At the PBEsol level, Hg substituting for Zn in Ca5ZnO6 (space group C2/m) (1 in 4) shows a substitutional energy of 1.66 eV.
At the HSE06 level, Hg_Al in trigonal Al2LaBaGe2 (space group P-3m1) (1 in 8) (remark: doubtful: it includes the strain energy of another functional's geometry) shows a substitutional energy of 0.08 eV.
According to r²SCAN+SOC, Zn_Al in tetragonal AlPd9Ti2 (space group P4/mmm) (1 in 4) (remark: doubtful: it includes the strain energy of another functional's geometry) has a substitutional energy of 1.05 eV.
At the LDA level, Li_Ga (5-fold site) in monoclinic Ga3PtSr (space group C2/c) (1 in 18) (remark: doubtful: it includes the strain energy of another functional's geometry) shows a substitutional energy of 0.76 eV.
At the N12 level, Co substituting for Pt in PtZn3 (space group Pmmn) (1 in 8) (remark: doubtful: it includes the strain energy of another functional's geometry) shows a substitutional energy of 1.29 eV.
At the r2SCAN level, Pb_Sn in monoclinic SnGe2Si9 (space group Cm) (1 in 4) shows a substitutional energy of 0.68 eV.
According to PET-OMat-S (machine-learned potential), Li substituting for Mg (site 1 of 2) in MgBiO3 (space group R3) (1 in 8) has a substitutional energy of 2.52 eV.
At the r2SCAN level, Ce_Th in monoclinic ThSrK2Se4 (space group P2/m) (1 in 4) shows a substitutional energy of 0.68 eV.
According to r²SCAN+SOC, Si_Ga in rhombohedral GaZn3Ni3 (space group R-3m) (1 in 4) has a substitutional energy of -0.05 eV.
At the HSE06 level, As substituting for Sn in rutile SnO2 (space group P42/mnm) (1 in 8) (remark: doubtful: it includes the strain energy of another functional's geometry) shows a substitutional energy of 3.18 eV.
According to vdW-DF3-opt2, Pb substituting for In (site 2 of 3) in InGaN2 (space group Pm) (1 in 6) has a substitutional energy of 2.01 eV.
At the r2SCAN level, C substituting for B (3-fold site) in UFe2B6 (space group Immm) (1 in 18) (remark: doubtful: it includes the strain energy of another functional's geometry) shows a substitutional energy of 1.39 eV.
According to PBEsol, Zn_Pd in orthorhombic PdZrSi (space group Pnma) (1 in 8) has a substitutional energy of 1.51 eV.
According to r²SCAN+rVV10, Fe_Mn in orthorhombic CoMnO4 (space group Imma) (1 in 4) (remark: doubtful: it includes the strain energy of another functional's geometry) has a substitutional energy of 1.72 eV.
At the MS0 level, O_N (site 3 of 6) in trigonal W2TaN3 (space group P3m1) (1 in 24) (remark: doubtful: it includes the strain energy of another functional's geometry) shows a substitutional energy of -1.60 eV.
At the HSE06 level, Cl_Te (8-fold site) in tetragonal PbTl4Te3 (space group I4/mcm) (1 in 12) (remark: doubtful: it includes the strain energy of another functional's geometry) shows a substitutional energy of -0.29 eV.
According to PET-OMat-S (machine-learned potential), Si substituting for Sb (site 4 of 6) in In2GaAl3Sb6 (space group Pm) (1 in 24) has a substitutional energy of 0.65 eV.
According to BEEF-vdW, Si_P (next to 3 Al and 1 In) in triclinic Al3InP2As2 (space group P1) (1 in 12) (remark: doubtful: it includes the strain energy of another functional's geometry) has a substitutional energy of 2.05 eV.
According to HSE06, Re_Mo in fergusonite-type calcium molybdate (1 in 4) has a substitutional energy of 2.33 eV.
At the vdW-DF2 level, Sn_Ge in tetragonal zinc germanate (space group I4_1/amd) (1 in 4) shows a substitutional energy of 0.32 eV.
According to LDA, Si_O in cubic lithia (space group Fm-3m) (1 in 16) (remark: doubtful: it includes the strain energy of another functional's geometry) has a substitutional energy of 10.89 eV.
At the rev-vdW-DF2 level, La_Y (site 2 of 2) in hexagonal YHBrI (space group P-6m2) (1 in 8) shows a substitutional energy of -0.12 eV.
At the PBEsol level, Ge_Co in B2 FeCo (1 in 16) shows a substitutional energy of 0.17 eV.
According to MACE-MPA-0+D3(BJ) (machine-learned potential), O substituting for S in InSbS (space group C2/m) (1 in 12) has a substitutional energy of -0.96 eV.